Compound & Space group & System & Method & Remark & Result \\
\hline
rhombohedral hafnium niobium carbide (HfNbC$_2$) & No. 166 & +2% biaxial strain in the (11-20) plane & r²SCAN & doubtful: the average over energy may be far from the value at the Fermi level itself, and can even change the other way & density of states within about 0.2 eV of the Fermi energy 0.319 states/eV per atom \\
orthorhombic Ru-Pt-Al compound Ru$_3$PtAl$_4$ & No. 47 & - & MACE-MPA-0 (machine-learned potential) & - & lowest optical phonon frequency at Γ (imaginary shown as negative) 99.27 cm^-1 \\